Task: estimate the r²SCAN result for monoclinic Pt₃MgSi in Cm, No. 8.
Answer: N_5d(EF) of Pt in states/(eV·Pt atom) 0.19 and N_3p(EF) of Si in states/(eV·Si atom) 0.27

Task: estimate the r²SCAN result for NiAs-type CrSb.
Answer: N_3d(EF) of Cr in states/(eV·Cr atom) 0.52, N_5s(EF) of Sb in states/(eV·Sb atom) 0.053 and N_5p(EF) of Sb in states/(eV·Sb atom) 0.20

Task: estimate the r²SCAN result for MgRh4Ga3 in Pmmm.
Answer: N_4d(EF) of Rh in states/(eV·Rh atom) 0.25, N_4s(EF) of Ga in states/(eV·Ga atom) 0.014 and N_4p(EF) of Ga in states/(eV·Ga atom) 0.089

Q: What does r²SCAN give for SrPd2Ag3 in P6/mmm?
A: The N_4d(EF) of Sr in states/(eV·Sr atom) is 0.28, the N_4d(EF) of Pd in states/(eV·Pd atom) is 0.16 and the N_4d(EF) of Ag in states/(eV·Ag atom) is 0.042.